Computed values

According to DFT (PBEsol), InCu$_3$O$_2$ [R-3m] has a cell length a of 5.743 Å and a unit-cell parameter c of 9.727 Å.
According to DFT (PBE), Hf$_5$Ge$_3$ [P6$_3$/mcm] has a cell length a of 8.000 Å and a unit-cell parameter c of 5.569 Å. In the lab, Hf5Ge3 (P63/mcm) shows a = 7.88, c = 5.53 Å (hexagonal).
At the vdW-DF2 level, the (11-20) surface of Li2ZrMoO6 [R-3] (7.6 Å film) shows an electron affinity χ of 5.03 eV.
At the HSE06@PBE level, an isolated sheet of Mo$_3$S$_4$Se$_2$ [Cm] (N = 2 layers) (remark: doubtful) shows an electron affinity χ of 3.34 eV.
At the DFT (PBEsol) level, a (110) thin film of Li$_2$AgPb (~9 Å thick) shows a cell length a of 4.687 Å, a unit cell dimension b of 6.628 Å, an average nearest-neighbour interatomic distance of 2.761 Å and a height difference Δz between the highest and lowest atoms of 7.772 Å.
At the DFT (PBEsol) level, Si$_{Ge}^{×}$ in SnGeSiN$_4$ [P2$_1$/m] (28-atom supercell, elemental reference states) (remark: doubtful: it includes the strain energy of another functional's geometry) shows a formation energy of -2.42 eV.
At the DFT (LDA) level, the (100) facet of Mg$_5$S$_4$Te [I-4m2] (8.3 Å thick film) shows a VBM depth below vacuum of 5.25 eV.
According to DFT (PBEsol), Zn [Cmcm] has an electronic density of states near the Fermi level (within about 0.4 eV) of 0.202 states/eV per atom, a ħω_p (directional average) of 9.259 eV and a product of resistivity and electron mean free path, averaged over directions of 9.098 10⁻¹⁶ Ω m². In the lab, Zn (P63/mmc) shows a plasma energy of 10.01 eV.
At the PBE+D3(BJ) level, an isolated sheet of LiGaCl$_4$ [C2/m] (N = 2 layers) shows a VBM depth below vacuum of 7.78 eV.
At the DFT (PBEsol) level, a neutral Sn-on-Se antisite (site 3 of 3) in Ca3SnSe4 [Pmmm] (32-atom cell) (remark: doubtful: the moment doesn't fit the electron count, so bands are partly filled on this k-mesh) shows a net spin magnetisation per cell of 1.333 μ_B and a highest spin moment of any atom of 0.345 μ_B.
At the DFT (PBEsol) level, AuIn$_2$Sb$_2$ [P2/c] shows a min. optical phonon freq. at Γ (imag. as negative) of 16.26 cm^-1.
According to DFT (PBEsol), CuAgCl$_2$ [P-4m2] (remark: doubtful: the cell and its end members may not have kept one structure) has a mixing enthalpy with respect to F-43m CuCl and F-43m AgCl of 3.467 meV per atom.
According to DFT (PBEsol), KTaO$_3$ [P4mm] has a highest zone-center phonon frequency of the computed cell of 919.9 cm^-1.
According to DFT (LDA), Na$_{Ca}$ in CaLa$_2$S$_4$ [I-42d] (1/4 substitution) has a substitution energy of 3.25 eV.
According to PW91, a (001) thin film of GaN (thickness ~8 Å, Ti replacing the outermost Ga atoms) has an electronic density of states near the Fermi level (within about 0.2 eV) of 0.413 states/eV per atom.
According to DFT (PBEsol), ZrTiSi$_2$N$_4$O$_2$ [P1] has a direction-averaged hole mass m$_h$ (harmonic mean) of 1.838 m₀, a G$_{Hill}$ of 48.69 GPa, a Hill Young's modulus E$_H$ of 127.5 GPa, a highest zone-center phonon frequency of the computed cell of 1023 cm^-1, a Poisson's ratio from the Hill-averaged bulk and shear moduli of 0.309 and a longitudinal wave velocity of the polycrystalline aggregate of 7.330 km/s.